Computed values

NiCdInZn (P4mm), on the lattice of PtCdInZn by GGA-PBE -> calculated energy band gap 0.0 eV
hexagonal Cu5Ca (P6/mmm), under biaxial strain of +1% in the (11-20) plane by r²SCAN -> calculated energy band gap 0.0 eV
rhombohedral AgNi (R-3m), uniaxial strain ε = +1% along [0001] by WC -> calculated energy band gap 0.0 eV
tetragonal Zn2SSe (P-4m2), under biaxial strain of +2% in the (001) plane by HSE06@PBE -> calculated energy band gap 2.4 eV
tetragonal HgNa2I4 (I-4), under biaxial strain of +1% in the (001) plane by GGA-PBE -> calculated energy band gap 2.3 eV
trigonal BiCs3SbBr9 (P3m1) by GGA-PBEsol -> calculated energy band gap 2.3 eV
Ga2AlP3 (Imm2) by HSE06@PBE -> calculated energy band gap 2.3 eV
ReMoSe4 (P-3m1) by vdW-DF-C09 -> calculated energy band gap 0.0 eV